r²SCAN + one-dimensional multiphonon theory with HSE06 coupling predicts that Se substituting for Si (SeSi) in zinc-blende Si0.5Ge0.5 in F-43m, cubic (alloy with ordered site occupancy, spin-only moment 0 μ_B at charge state +2, 1 μ_B at charge state +1) (remark: other routes probably dominate; such values missed their lab check badly, and real capture can be far faster) has a direct multiphonon capture cross-section at 300 K (hole capture at charge +1) of 1.9e-23 cm². r²SCAN+rVV10 predicts that the etch step (*Si)GeHF2 + HF(g) + H2O(g) → *SiH + GeHF3(g) + H2O(g) (HF breaking the last Ge-Si back bond, with H2O as the proton's relay) on H-terminated Si(111) (one H per surface Si atom) (1.15 nm² supercell) has a lower bound on the transition state's imaginary frequency of 977 cm-1. r²SCAN+rVV10 predicts that the band of the symmetric Zn-F stretch of F bonded to two Zn (mixed with the skeletal bend at Zn bonded to two F and two O; 4 modes per cell) on fluorinated wurtzite ZnO(10-10), with 11.9 F per nm² (1.3 nm² supercell) (remark: such values missed their lab check in r2SCAN+rVV10) has a harmonic wavenumber (intensity-weighted mean) of 439 cm-1. B2GP-PLYP-D3(BJ)//ωB97X-D3(BJ) predicts that the gas-phase dissociative ionization e⁻ + Al(vinyl)Cl2 → AlCl2 + C2H3⁺ + 2 e⁻ (remark: not checked against measurements) has a thermochemical threshold energy at 0 K of 12.49 eV. r²SCAN on HSE06 geometries gives a substitutional Cl impurity (ClC) in diamond (carbon) (charge -2, spin 1/2, about Cs symmetry, nucleus: C with 4 C at 1.54 to 1.56 Å, 2.55 Å from the atom with the most spin, mean of 2 alike) (remark: in a test radical the isotropic part was over 25% off the all-electron value) an isotropic ¹³C hyperfine coupling a of 12.4 MHz and an axial ¹³C hyperfine coupling b (A∥ = a + 2b) of 1.09 MHz. LAK on r²SCAN geometries gives an H atom (neighbours Zn at 1.67 Å (which has 3 O), In at 2.12 Å (4 O); nearest O at 2.61 and 2.64 Å) at interstitial H (charge -1; as H on metal; nearest metals Zn at 1.7 Å, In at 2.1 Å, Zn at 2.9 Å, In at 2.9 Å and Ga at 3.3 Å) in low-density non-crystalline InGaZnO4 (mass density 4.75 g/cm³) (remark: such values missed their lab check, which had only other elements; a learned potential made the glass; usually not the lowest form at this charge) a quadrupole coupling C_Q of ²H of 0.047 MHz and a field-gradient asymmetry η of 0.34. detailed balance with unit sticking on r²SCAN+rVV10//rev-vdW-DF2 predicts that the SiBr2 adsorbate on Mo(111) (remark: the same calculation in rev-vdW-DF2 missed its lab check on binding energies) has a log10 of the desorption rate constant in s⁻¹ (200 °C) of -26.6, a log10 of the desorption rate constant in s⁻¹ (300 °C) of -19.0 and a log10 of the desorption rate constant in s⁻¹ (400 °C) of -13.8. DD-PBE0 on HSE06 geometries predicts that Fe substituting for Ga (FeGa) in gallium nitride (charge 0, spin 5/2, about C3v symmetry, nucleus: Ga with 4 N at 1.94 to 1.95 Å, 3.18 Å from the atom with the most spin, mean of 3 alike) (remark: the isotropic part lacks core polarization) has an isotropic ⁶⁹Ga hyperfine coupling a of 6.89 MHz and an axial ⁶⁹Ga hyperfine coupling b (A∥ = a + 2b) of 1.03 MHz.